First-principles data

Crystal  Space group  Case  Method  Remark  Result
amorphous In-Zn oxide (In:Zn = 1:1)  -  O atom (bonded to 3 In and 1 Zn at 1.91 to 2.26 Å), defect-free, quenched sample 4  LAK on r²SCAN geometries  such values missed their lab check; a learned potential made the glass  quadrupole coupling C_Q of ¹⁷O 2.05 MHz
surface-bound (CH3)3CN on the (110) facet of molybdenum  -  surface cell area 1.12 nm²  rev-vdW-DF2  not checked against measurements  mean formation energy per adsorbate (0.9 per nm², against CH4(g), NH3(g) and H2(g)) 0.67 eV; mean formation energy per adsorbate (1.8 per nm², against CH4(g), NH3(g) and H2(g)) 0.66 eV; mean formation energy per adsorbate (2.7 per nm², against CH4(g), NH3(g) and H2(g)) 0.74 eV; mean formation energy per adsorbate (3.6 per nm², against CH4(g), NH3(g) and H2(g)) 0.82 eV
LaF3(0001) facet  -  ligand transfer F* + HCl → Cl* + HF, which hands Cl to a top La atom (originally bonded to 9 F), 1.33 nm² surface cell  r²SCAN+rVV10  not checked against measurements  adsorption energy before reaction (negative if bound) -0.56 eV; reaction energy (from the separated reactants to the separated products) -0.15 eV; reaction energy (from the separated reactants to the adsorbed products, before desorption) -0.70 eV; desorption energy of the gaseous product 0.55 eV
4H-SiC  -  F_{i}, 4H structure, charge state -1, electron-phonon scattering not included, defect density 1e20 cm^-3  HSE06 (partly with r²SCAN force constants) + T-matrix and Boltzmann transport  the same calculation in r2SCAN missed its lab check on dopants that give free carriers; the defect's scattering is probably a little low; from a small supercell, whose images affect the defect strongly  mean phonon-defect scattering rate from the force-constant change alone (2 THz) 0.093 ns⁻¹; mean phonon-defect scattering rate from the force-constant change alone (3 THz) 0.45 ns⁻¹; mean phonon-defect scattering rate from the force-constant change alone (4 THz) 1.4 ns⁻¹; mean phonon-defect scattering rate from the force-constant change alone (6 THz) 6.6 ns⁻¹; mean phonon-defect scattering rate from the force-constant change alone (8 THz) 24 ns⁻¹; mean phonon-defect scattering rate from the force-constant change alone (12 THz) 29 ns⁻¹
CuAl2  #140  substrate-free layer, 2.83 nm thick, parallel to the (110) plane, atomic layers: 27, termination: Al on Cu (both surfaces), as-cut outer layer spacing: 0.77 Å  RPBE on rescaled r²SCAN geometries  not checked against measurements  excess energy over the bulk crystal (0 K, surplus atoms referred to Cu metal) 0.054 eV/atom; excess energy per nominal surface area (0 K, surplus atoms referred to Cu metal) 0.81 J/m²
amorphous InGaZnO4 of low density (5.24 g/cm³)  -  O atom (bonded to 1 In and 2 Zn; 2.74 Å from the defect) at interstitial H (charge -1; as H on metal; nearest metals Ga at 1.6 Å, Zn at 1.7 Å, In at 3.3 Å, Ga at 3.4 Å and In at 3.4 Å)  HSE06 on r²SCAN geometries  such values missed their lab check; a learned potential made the glass; usually not the lowest form at this charge  quadrupole coupling C_Q of ¹⁷O 5.31 MHz
interstitial H2O (molecular or as 2 OH) in a-In-Ga-Zn-O with In:Ga:Zn = 3:1:1  -  -  HSE06  a learned potential made the glass; not checked against measurements, and a related check on crystals missed  standard deviation over sites beside voids of the energy as two hydroxyls less that as the whole molecule 0.29 eV
gaseous SbBr2  -  name: antimony dibromide  binary-encounter-Bethe (BEB) theory on Hartree-Fock orbitals with an ωB97M-V threshold  not checked against measurements  electron-impact ionization rate coefficient (Maxwellian electrons, kT = 2 eV) 5.8e-16 m³/s; electron-impact ionization rate coefficient (Maxwellian electrons, kT = 3 eV) 4.1e-15 m³/s; electron-impact ionization rate coefficient (Maxwellian electrons, kT = 5 eV) 2.4e-14 m³/s; electron-impact ionization rate coefficient (Maxwellian electrons, kT = 10 eV) 1.1e-13 m³/s
a-Al2O3 (7.2 OH/nm²)  -  tetrakis(dimethylamido)molybdenum adsorbed on a full inhibitor layer of (dimethylamino)trimethylsilane (bound by SiMe3(NMe2) + H* → SiC3H9* + C2H7N; 2.7 per nm²), 1.11 nm² supercell  transition-state theory on rev-vdW-DF2//r²SCAN+rVV10  not checked against measurements; one patch of a glass that a learned potential made; the slab has a lower form; with estimated vibrations  log10 of the rate constant of molecular desorption in s⁻¹ (150 °C) 12.8
Si  -  In_{Si}-Va_{Si} complex, total magnetic moment 0 μB for q = +1 and 1 μB for q = 0  HSE06  it has rearranged away from the named sites; such values missed their lab check  emission width at 0 K (electron capture at charge +1) 0.06 eV; emission width at 0 K (hole capture at charge 0) 0.07 eV
gaseous ScOBr  -  name: bromooxoscandium  ωB97X-D3(BJ)  -  zero-point energy 0.090 eV
gas-phase reaction SnH3Et → SnH4 + C2H4  -  -  PBE0-D3(BJ)  -  magnitude of the transition state's imaginary frequency 1102 cm-1; C-H distance in the transition state (breaking bond) 1.762 Å; Sn-C distance in the transition state (breaking bond) 2.471 Å; Sn-H distance in the transition state (forming bond) 1.925 Å
amorphous In-Ga oxide (In:Ga = 3:1)  -  Ga atom (bonded to 4 O; 2.75 Å from the defect) at interstitial H (charge -1; as H on metal; nearest metals In at 1.9 Å, In at 2.0 Å, Ga at 2.8 Å, Ga at 3.2 Å and In at 3.4 Å)  r2SCAN  such values missed their lab check; a learned potential made the glass; usually not the lowest form at this charge  quadrupole coupling C_Q of ⁷¹Ga 14.4 MHz; field-gradient asymmetry η 0.82
ZrO2 (amorphous)  -  reaction Zr-O + H2 → Zr-H + H-O of one molecule with one Zr-O bond, at one 2.16 Å bond picked for a low product, with the attacked Zr bonded to 6 O, and the leaving O to 3 Zr at angles of 101° and 102° to the bond, in the product  r²SCAN+rVV10  a learned potential made the glass; other bonds change too; the attacked bond doesn't fully break  distance from the attacked Zr to the leaving O 2.36 Å; distance from the attacked Zr to the molecule's attacking H 2.03 Å; distance from the molecule's attacking H to the transferred H 2.28 Å; distance from the leaving O to the transferred H 0.97 Å
amorphous In-Ga-Zn oxide (In:Ga:Zn = 2:1:2)  -  O atom (bonded to 1 In, 2 Ga and 1 Zn; 3.22 Å from the defect) at an O vacancy (charge 0; the missing O was bonded to 1 In, 1 Ga and 2 Zn; nearest metals Zn at 1.5 Å, Ga at 1.7 Å, In at 1.9 Å, Zn at 2.6 Å and Zn at 3.6 Å)  HSE06 on r²SCAN geometries  such values missed their lab check; a learned potential made the glass  quadrupole coupling C_Q of ¹⁷O -3.28 MHz
a-SiO2 (4.1 OH/nm²)  -  reaction O-H* + TiBr4 → O-TiBr3* + HBr, 1.45 nm² slab cell, gas phase at 10 Pa  transition-state theory on HSE06-D3(BJ)//r²SCAN+rVV10  r2SCAN+rVV10 missed its lab check on sticking probabilities; a higher saddle may lie on the way; a lower path may exist; one patch of a glass that a learned potential made; the adsorbed and transition states count from slightly different forms of the surface; the slab has a lower form  Arrhenius activation energy of the reaction from the adsorbed state (250 °C) 0.44 eV; log10 of the rate constant of the reaction from the adsorbed state in s⁻¹ (250 °C) 8.2
third transition state in the aqueous cleavage of the Si-N bond of Si(NH2)3-N(CH3)SiH3 (a cluster model of SiCN) by water  -  3 further explicit waters, in pure water, associative path; at this point: H transfer  ωB97M-V/SMD//B3LYP-D4  -  Si-N Wiberg bond order (bond to the leaving group) 0.46; intrinsic atomic orbital charge on the central Si 1.70 e; intrinsic atomic orbital charge on the leaving N -0.80 e
bare rutile SnO2(110)  -  ordered monolayer of the thiol C18H38S (R-SH → RS* + H*, R = octadecyl, H* on a surface anion), 2-molecule cell, 4.66 molecules/nm²  r²SCAN+rVV10 on rev-vdW-DF2 geometries  not checked against measurements; sensitive to the slab's thickness; the slab's gap closes, so charge may pass between its sides  reaction energy per molecule (from the uncoated surface and the gas, negative if favourable) -2.89 eV
SiClF3* → SiClF2* + F* step on ruthenium/silicon-terminated CsCl-type RuSi(110)  -  -  RPBE//rev-vdW-DF2  the saddle is mainly another motion than the bond's breaking  energy of the transition state relative to the gas-phase reactant 1.51 eV
pair of neutral Cr and Hf atoms in vacuum  -  lowest state identified, atoms colliding head-on, vs. initial relative kinetic energy  scalar-relativistic CCSD(T)  not checked against measurements; lacks spin-orbit coupling, which matters here  distance of closest approach (at 30 eV) 1.259 Å; distance of closest approach (at 100 eV) 1.034 Å
gaseous CuC12H30N5Si2, the monomer of Cu2(C12H30N5Si2)2 (C12H30N5Si2 has SMILES CN(C)C(=N[Si](C)(C)C)N=C([N-][Si](C)(C)C)N(C)C)  -  from the crystal with space group C2/c, 2 formula units per primitive cell  rev-vdW-DF2  -  dipole moment 1.85 D
gas-phase reaction TeH(OtBu) → TeH(OH) + Me2C=CH2  -  -  ωB97M(2)//PBE0-D3(BJ)  not checked against measurements  reaction enthalpy at 298 K 71.1 kJ/mol
amorphous HfO2 with 6.7 OH per nm²  -  inhibitor layer of methanethiol (bound by MeSH + OH* → CH3S* + H2O), 1.19 nm² cell  optB88-vdW//r²SCAN+rVV10  r2SCAN+rVV10 missed its lab check on layers' densities and losses; one patch of a glass that a learned potential made  saturation coverage (until sites run out or further molecules gain over 0.5 eV less than the first) 3.3 molecules per nm²
Ca-doped m-Hf0.5Zr0.5O2 (P21/c), 6.25 cat% Ca, with 3.12% compensating O vacancies  -  +2% biaxial strain relative to the polar phase's (001) plane, lowest-energy orientation for this phase, one Hf15Zr15Ca2O62 SQS cell  LDA  not checked against measurements  shortest edge of the pseudocubic cell 5.102 Å; middle edge of the pseudocubic cell 5.110 Å; longest edge of the pseudocubic cell 5.305 Å
the reaction Ir(C2H4)2Cp(g) + 3/2 Al(CH3)2Cl(g) → IrAl(s) + 1/2 AlCl3(g) + CpH(g) + 2 C2H4(g) + 3/2 C2H2(g) + 5/2 H2(g)  -  -  ωB97M-V with measured sublimation enthalpies and rev-vdW-DF2's formation energy of the solid  this method missed its lab check  reaction enthalpy at 298 K 3.00 eV
gas-phase dissociative electron attachment e⁻ + Si(SiMe3)Cl3 → Si(SiMe3)Cl2⁻ + Cl  -  -  r²SCAN-D4//ωB97X-D3(BJ)  not checked against measurements  thermochemical threshold energy at 0 K 2.55 eV
SiMe3(OH) adsorbed on bare RuAl(110)  -  adsorbed as the whole molecule, 1.00 per square nanometre  r²SCAN+rVV10  this method missed its lab check  adsorption energy (negative if bound) -1.04 eV
gaseous Zr(OiPr)4  -  name: tetraisopropoxozirconium  ωB97X-D3(BJ)  -  zero-point energy 10.709 eV
clean TiN(100)  -  reaction HfCp2Cl2 → C10H9Cl2Hf* + H* (by C-H scission, with the H going to the surface's N; HfCp2Cl2 = dichlorobis(cyclopentadienyl)hafnium), 1.16 nm² supercell  r²SCAN+rVV10  this method missed its lab check on barriers  activation barrier (from the adsorbed state) 0.84 eV; transition-state energy (relative to the separated reactants) -0.49 eV
CoSi  #198  In_{Si}  r2SCAN  -  relaxation volume (216-site supercell) 10.3 Å³; distance from the defect atom to the nearest Co atom 2.45 Å; Bader charge of the In defect atom 0.53 e
amorphous In-Ga-Zn oxide (In:Ga:Zn = 5:1:6)  -  O atom (bonded to 2 In and 2 Zn at 1.99 to 2.29 Å), defect-free, quenched sample 1  HSE06 on r²SCAN geometries  such values missed their lab check; a learned potential made the glass  quadrupole coupling C_Q of ¹⁷O -2.87 MHz
B3 AlP  -  Mg_{Al}, charge state -1  HSE06  -  distance from Mg to P (the 4 nearest P) 2.47 Å; stretching force constant between Mg and P (the 4 nearest P) 5.2 eV/Å²